First-principles data

SevenNet-0 (machine-learned potential) predicts that trigonal Ni₂RhTe₆ (space group #162) has an E_f of -0.34 eV per atom. DFT-r2SCAN predicts that the (110) surface of Sr2PtH6 (space group Cmce) (10.2 Å film) has an E_vac − E_VBM of 3.98 eV. DFT-HSE06 gives a (101̄0) slab of Sn₃Ni₂RhLa₃ (≈13-Å-thick layer, indices in the ordered crystal's lattice basis) an electronic density of states near the Fermi level (within about 0.2 eV) of 0.356 states/eV per atom. DFT-r2SCAN gives a neutral Pd interstitial in rhombohedral In₄Pd₃Pt (space group #146) (calculated in a cell of 32 atoms) an electronic density of states near the Fermi level (within about 0.4 eV) of 0.282 states/eV per atom. DFT-HSE06 gives monoclinic Sn₂AgLa₈ (space group #12) (remark: doubtful: it includes the strain energy of another functional's geometry) an E_f of -0.42 eV per atom. PET-MAD-S 1.6 (machine-learned potential) predicts that the (100) surface of TaPd2 (space group Immm) (4.3 Å film) has a surface energy of 2.38 J/m^2. DFT-HSE06 predicts that the trigonal Co₂CdF₆(112̄0) surface (space group #162) (10.3 Å thick) has an electron affinity of 3.90 eV. DFT-HSE06 gives P at the Se position in hexagonal TlYSSe (space group #186) (site fraction 1/8) (remark: doubtful: it includes the strain energy of another functional's geometry) a substitution energy of 2.89 eV.